First-principles data

| Crystal | Case | Method | Remark | Result |
|---|---|---|---|---|
| gaseous SbH2(NCO) | name: dihydrido(isocyanato)antimony | G0W0@ωB97X-D3(BJ)//ωB97X-D3(BJ) | - | IE of occupied level 1, numbered from the top with degenerate levels merged 10.0 eV |
| gaseous MnEt(CO)4 | name: tetracarbonyl(ethyl)manganese | G0W0@ωB97X-D3(BJ)//ωB97X-D3(BJ) | not checked against measurements | IE of occupied level 1, numbered from the top with degenerate levels merged 8.1 eV; IE of occupied level 2, numbered from the top with degenerate levels merged 8.3 eV; IE of occupied level 3, numbered from the top with degenerate levels merged 8.5 eV; IE of occupied level 4, numbered from the top with degenerate levels merged 9.0 eV; IE of occupied level 5, numbered from the top with degenerate levels merged 12.9 eV; IE of occupied level 6, numbered from the top with degenerate levels merged 13.8 eV |
| gaseous Ir(MeCp)(chd) | name: (1,3-cyclohexadiene)(methylcyclopentadienyl)iridium | G0W0@ωB97X-D3(BJ)//ωB97X-D3(BJ) | not checked against measurements | IE of occupied level 1, numbered from the top with degenerate levels merged 7.2 eV; IE of occupied level 2, numbered from the top with degenerate levels merged 7.8 eV; IE of occupied level 3, numbered from the top with degenerate levels merged 8.0 eV; IE of occupied level 4, numbered from the top with degenerate levels merged 8.3 eV; IE of occupied level 5, numbered from the top with degenerate levels merged 10.1 eV; IE of occupied level 6, numbered from the top with degenerate levels merged 10.6 eV |
| gaseous MoMeF3 | name: trifluoro(methyl)molybdenum | G0W0@ωB97X-D3(BJ)//ωB97X-D3(BJ) | not checked against measurements | IE of occupied level 1, numbered from the top with degenerate levels merged 9.3 eV; IE of occupied level 2, numbered from the top with degenerate levels merged 11.4 eV; IE of occupied level 3, numbered from the top with degenerate levels merged 11.7 eV; IE of occupied level 4, numbered from the top with degenerate levels merged 14.5 eV; IE of occupied level 5, numbered from the top with degenerate levels merged 15.0 eV; IE of occupied level 6, numbered from the top with degenerate levels merged 15.2 eV |
| gaseous AlH(NMe2)2 | name: bis(dimethylamido)hydridoaluminium | G0W0@ωB97X-D3(BJ)//ωB97X-D3(BJ) | - | IE of occupied level 1, numbered from the top with degenerate levels merged 8.3 eV |
| gaseous Cu(acac) | name: (acetylacetonato)copper | G0W0@ωB97X-D3(BJ)//ωB97X-D3(BJ) | not checked against measurements | IE of occupied level 1, numbered from the top with degenerate levels merged 8.1 eV; IE of occupied level 2, numbered from the top with degenerate levels merged 8.5 eV; IE of occupied level 3, numbered from the top with degenerate levels merged 9.2 eV; IE of occupied level 4, numbered from the top with degenerate levels merged 9.4 eV; IE of occupied level 5, numbered from the top with degenerate levels merged 9.7 eV; IE of occupied level 6, numbered from the top with degenerate levels merged 10.9 eV |
| gaseous Si(NH3) | name: amminesilicon | G0W0@ωB97X-D3(BJ)//ωB97X-D3(BJ) | not checked against measurements | IE of occupied level 1, numbered from the top with degenerate levels merged 6.6 eV; IE of occupied level 2, numbered from the top with degenerate levels merged 9.8 eV; IE of occupied level 3, numbered from the top with degenerate levels merged 11.4 eV; IE of occupied level 4, numbered from the top with degenerate levels merged 15.3 eV; IE of occupied level 5, numbered from the top with degenerate levels merged 15.9 eV; IE of occupied level 6, numbered from the top with degenerate levels merged 18.7 eV |
| gaseous SiH3(SiMe3) | name: (trimethylsilyl)silane | G0W0@ωB97X-D3(BJ)//ωB97X-D3(BJ) | - | IE of occupied level 1, numbered from the top with degenerate levels merged 9.8 eV; IE of occupied level 2, numbered from the top with degenerate levels merged 11.1 eV; IE of occupied level 3, numbered from the top with degenerate levels merged 12.3 eV; IE of occupied level 4, numbered from the top with degenerate levels merged 13.7 eV; IE of occupied level 5, numbered from the top with degenerate levels merged 14.0 eV; IE of occupied level 6, numbered from the top with degenerate levels merged 14.5 eV |
| gaseous TaCl4(hfac) | name: tetrachloro(hexafluoroacetylacetonato)tantalum | G0W0@ωB97X-D3(BJ)//ωB97X-D3(BJ) | not checked against measurements | IE of occupied level 1, numbered from the top with degenerate levels merged 10.7 eV; IE of occupied level 2, numbered from the top with degenerate levels merged 11.5 eV; IE of occupied level 3, numbered from the top with degenerate levels merged 11.7 eV; IE of occupied level 4, numbered from the top with degenerate levels merged 12.1 eV; IE of occupied level 5, numbered from the top with degenerate levels merged 12.2 eV; IE of occupied level 6, numbered from the top with degenerate levels merged 12.7 eV |
| gaseous IrCl(NH2) | name: amidochloroiridium | G0W0@ωB97X-D3(BJ)//ωB97X-D3(BJ) | not checked against measurements; a ground state's spin is unsure | IE of occupied level 1, numbered from the top with degenerate levels merged 8.9 eV; IE of occupied level 2, numbered from the top with degenerate levels merged 8.9 eV; IE of occupied level 3, numbered from the top with degenerate levels merged 9.2 eV; IE of occupied level 4, numbered from the top with degenerate levels merged 9.3 eV; IE of occupied level 5, numbered from the top with degenerate levels merged 9.4 eV; IE of occupied level 6, numbered from the top with degenerate levels merged 10.0 eV |
| gaseous Pt(C2H4)(CO)3 | name: tricarbonyl(ethylene)platinum | G0W0@ωB97X-D3(BJ)//ωB97X-D3(BJ) | not checked against measurements | IE of occupied level 1, numbered from the top with degenerate levels merged 8.4 eV; IE of occupied level 2, numbered from the top with degenerate levels merged 8.8 eV; IE of occupied level 3, numbered from the top with degenerate levels merged 10.8 eV; IE of occupied level 4, numbered from the top with degenerate levels merged 12.1 eV; IE of occupied level 5, numbered from the top with degenerate levels merged 13.5 eV; IE of occupied level 6, numbered from the top with degenerate levels merged 15.2 eV |
| gaseous ZnMe(SiH3) | name: methyl(silyl)zinc | G0W0@ωB97X-D3(BJ)//ωB97X-D3(BJ) | - | IE of occupied level 1, numbered from the top with degenerate levels merged 9.2 eV |
| gaseous GeBr2 | name: dibromogermylene | G0W0@ωB97X-D3(BJ)//ωB97X-D3(BJ) | - | IE of occupied level 1, numbered from the top with degenerate levels merged 9.9 eV; IE of occupied level 2, numbered from the top with degenerate levels merged 10.4 eV; IE of occupied level 3, numbered from the top with degenerate levels merged 10.8 eV; IE of occupied level 4, numbered from the top with degenerate levels merged 11.6 eV; IE of occupied level 5, numbered from the top with degenerate levels merged 11.9 eV; IE of occupied level 6, numbered from the top with degenerate levels merged 12.6 eV |
| gaseous GaH(OEt) | name: ethoxohydridogallium | G0W0@ωB97X-D3(BJ)//ωB97X-D3(BJ) | not checked against measurements | IE of occupied level 1, numbered from the top with degenerate levels merged 8.1 eV; IE of occupied level 2, numbered from the top with degenerate levels merged 10.3 eV; IE of occupied level 3, numbered from the top with degenerate levels merged 10.6 eV; IE of occupied level 4, numbered from the top with degenerate levels merged 11.2 eV; IE of occupied level 5, numbered from the top with degenerate levels merged 12.3 eV; IE of occupied level 6, numbered from the top with degenerate levels merged 13.0 eV |
| gaseous Ni(CO)3(py) | name: tricarbonyl(pyridine)nickel | G0W0@ωB97X-D3(BJ)//ωB97X-D3(BJ) | not checked against measurements | IE of occupied level 1, numbered from the top with degenerate levels merged 7.3 eV; IE of occupied level 2, numbered from the top with degenerate levels merged 8.2 eV; IE of occupied level 3, numbered from the top with degenerate levels merged 10.3 eV; IE of occupied level 4, numbered from the top with degenerate levels merged 11.2 eV; IE of occupied level 5, numbered from the top with degenerate levels merged 11.6 eV; IE of occupied level 6, numbered from the top with degenerate levels merged 13.7 eV |
| gaseous VO(OH)2 | name: dihydroxooxovanadium | G0W0@ωB97X-D3(BJ)//ωB97X-D3(BJ) | not checked against measurements | IE of occupied level 1, numbered from the top with degenerate levels merged 9.4 eV; IE of occupied level 2, numbered from the top with degenerate levels merged 12.3 eV; IE of occupied level 3, numbered from the top with degenerate levels merged 12.3 eV; IE of occupied level 4, numbered from the top with degenerate levels merged 12.6 eV; IE of occupied level 5, numbered from the top with degenerate levels merged 12.7 eV; IE of occupied level 6, numbered from the top with degenerate levels merged 12.8 eV |
| gaseous ScBr3 | name: scandium tribromide | G0W0@ωB97X-D3(BJ)//ωB97X-D3(BJ) | not checked against measurements | IE of occupied level 1, numbered from the top with degenerate levels merged 10.8 eV; IE of occupied level 2, numbered from the top with degenerate levels merged 11.3 eV; IE of occupied level 3, numbered from the top with degenerate levels merged 11.4 eV; IE of occupied level 4, numbered from the top with degenerate levels merged 11.9 eV; IE of occupied level 5, numbered from the top with degenerate levels merged 12.7 eV; IE of occupied level 6, numbered from the top with degenerate levels merged 23.6 eV |
| gaseous Si(NH2)(OMe)2 | name: amidodimethoxosilicon | G0W0@ωB97X-D3(BJ)//ωB97X-D3(BJ) | not checked against measurements | IE of occupied level 1, numbered from the top with degenerate levels merged 7.9 eV; IE of occupied level 2, numbered from the top with degenerate levels merged 10.3 eV; IE of occupied level 3, numbered from the top with degenerate levels merged 10.8 eV; IE of occupied level 4, numbered from the top with degenerate levels merged 11.0 eV; IE of occupied level 5, numbered from the top with degenerate levels merged 11.3 eV; IE of occupied level 6, numbered from the top with degenerate levels merged 11.8 eV |
| gaseous Cu(acac)(PF3) | name: (acetylacetonato)(trifluorophosphine)copper | G0W0@ωB97X-D3(BJ)//ωB97X-D3(BJ) | not checked against measurements | IE of occupied level 1, numbered from the top with degenerate levels merged 8.5 eV; IE of occupied level 2, numbered from the top with degenerate levels merged 8.6 eV; IE of occupied level 3, numbered from the top with degenerate levels merged 9.6 eV; IE of occupied level 4, numbered from the top with degenerate levels merged 10.1 eV; IE of occupied level 5, numbered from the top with degenerate levels merged 10.2 eV; IE of occupied level 6, numbered from the top with degenerate levels merged 10.5 eV |
| gaseous TiCl(OH)2 | name: chlorodihydroxotitanium | G0W0@ωB97X-D3(BJ)//ωB97X-D3(BJ) | not checked against measurements | IE of occupied level 1, numbered from the top with degenerate levels merged 8.4 eV; IE of occupied level 2, numbered from the top with degenerate levels merged 11.3 eV; IE of occupied level 3, numbered from the top with degenerate levels merged 11.5 eV; IE of occupied level 4, numbered from the top with degenerate levels merged 12.2 eV; IE of occupied level 5, numbered from the top with degenerate levels merged 12.4 eV; IE of occupied level 6, numbered from the top with degenerate levels merged 12.7 eV |
| gaseous ZrH2Cl | name: chlorodihydridozirconium | G0W0@ωB97X-D3(BJ)//ωB97X-D3(BJ) | not checked against measurements; a structure keeps a stray imaginary mode | IE of occupied level 1, numbered from the top with degenerate levels merged 7.9 eV; IE of occupied level 2, numbered from the top with degenerate levels merged 10.6 eV; IE of occupied level 3, numbered from the top with degenerate levels merged 11.3 eV; IE of occupied level 4, numbered from the top with degenerate levels merged 12.3 eV; IE of occupied level 5, numbered from the top with degenerate levels merged 13.1 eV; IE of occupied level 6, numbered from the top with degenerate levels merged 24.5 eV |
| gaseous RuI2(CO)3 | name: tricarbonyldiiodoruthenium | G0W0@ωB97X-D3(BJ)//ωB97X-D3(BJ) | not checked against measurements | IE of occupied level 1, numbered from the top with degenerate levels merged 8.7 eV; IE of occupied level 2, numbered from the top with degenerate levels merged 9.4 eV; IE of occupied level 3, numbered from the top with degenerate levels merged 9.8 eV; IE of occupied level 4, numbered from the top with degenerate levels merged 10.0 eV; IE of occupied level 5, numbered from the top with degenerate levels merged 11.4 eV; IE of occupied level 6, numbered from the top with degenerate levels merged 11.5 eV |
| gaseous Fe(CO)2(NO) | name: dicarbonyl(nitrosyl)iron | G0W0@ωB97X-D3(BJ)//ωB97X-D3(BJ) | not checked against measurements; spin-contaminated | IE of occupied level 1, numbered from the top with degenerate levels merged 7.6 eV; IE of occupied level 2, numbered from the top with degenerate levels merged 7.9 eV; IE of occupied level 3, numbered from the top with degenerate levels merged 8.4 eV; IE of occupied level 4, numbered from the top with degenerate levels merged 8.5 eV; IE of occupied level 5, numbered from the top with degenerate levels merged 9.1 eV; IE of occupied level 6, numbered from the top with degenerate levels merged 9.7 eV |
| gaseous OsS2 | name: osmium disulfide | G0W0@ωB97X-D3(BJ)//ωB97X-D3(BJ) | not checked against measurements | IE of occupied level 1, numbered from the top with degenerate levels merged 8.8 eV; IE of occupied level 2, numbered from the top with degenerate levels merged 8.9 eV; IE of occupied level 3, numbered from the top with degenerate levels merged 9.2 eV; IE of occupied level 4, numbered from the top with degenerate levels merged 9.5 eV; IE of occupied level 5, numbered from the top with degenerate levels merged 10.0 eV; IE of occupied level 6, numbered from the top with degenerate levels merged 10.5 eV |